Crystal  Symmetry  System  Theory  Remark  Result
zinc-blende GaP  -  substitutional arsenic on the gallium site (As_Ga), charge 0  DFT-r2SCAN  -  average net Bader charge of 4 phosphorus atoms at a distance of 2.5 Å from the defect centre -0.70 e; average net Bader charge of 3 gallium atoms at a distance of 3.8 Å from the defect centre 0.80 e; average net Bader charge of 8 gallium atoms at a distance of 3.9 Å from the defect centre 0.80 e
Cu adsorbed on free-standing monolayer 1T-SnS2  -  -  DFT-HSE06  such values missed their lab check  (0/+) level relative to the valence band maximum 1.65 eV; (0/+) level's depth below the conduction band minimum 0.87 eV; CTL (+1/0) w.r.t. vacuum -5.79 eV
otherwise H-covered Si(110)  -  band of the Si-Si stretch of SiH3 bonded to Si (mixed with the Ge-Si stretch of SiH2 bonded to Ge and Si; one mode per cell) at the reacting site after the step Si2H6(g) → Si2H5* + H* (at two bonded surface atoms (bare Ge and bare Ge)), 1.3 nm² cell  r2SCAN+rVV10  the product may have lower forms  mean bond distance of the stretching bonds 2.339 Å; longitudinal interatomic force constant (Cartesian IFC) of the bond 9.5 eV/Å²; contribution of the assigned motion to the band 65 %
Al  Fm-3m, cubic  decohesion at a (111) layer of calcium atoms substituting for aluminum, 3.63 Ca per nm² or 1 per 4 primitive cells of the plane, neutral cell, cut between atomic planes 2.30 Å apart  r2SCAN+rVV10 on r2SCAN geometries  the same calculation in r2SCAN missed its lab check  change in relaxed cleavage energy per calcium atom (energy of segregation from the crystal to the cleaved surface, negative means embrittlement) -1.27 eV; change in relaxed work of separation ΔW_sep/W_sep,0 relative to the pure crystal -33.4 %